With WC, we obtain for Fe₂Co [P-6m2] a mean density of states in a window of roughly ±0.4 eV centred on E_F of 1.592 states/eV per atom.

With hybrid DFT (HSE06), we obtain for TiCu₆Al₆ [C2/m] a mean density of states in a window of roughly ±0.4 eV centred on E_F of 0.250 states/eV per atom.

Calculations on the point defect S_P in Sr₂Pd₄PSb₃ [P-4m2] (1 out of 4) with r²SCAN+rVV10+SOC (remark: doubtful: it includes the strain energy of another functional's geometry) yield a substitution energy of -0.52 eV.

Calculations on the Hf₂Ni₃CuAl₂ (11-20) surface [P3m1] (8.2 Å thin film) with DFT-LDA yield a theoretical band gap of 0.00 eV.